Simulation summary

When an atomically thin sheet of TaSn2TiS8 (P2/m, No. 10) (2-layer-thick film) is calculated with LDA (remark: doubtful), the density of states N(E) averaged over approximately E_F ± 0.2 eV is 0.192 states/eV per atom.